Simulation summary

r2SCAN gives Sb substituting for Sn in hexagonal Ni3Sn (P6_3/mmc, No. 194) (1/6 substitution) a lattice constant a of 5.241 Å, a c of 4.214 Å, an average bond length at the dopant site (12 nearest neighbors) of 2.618 Å and a change in average atomic volume of -0.017 %.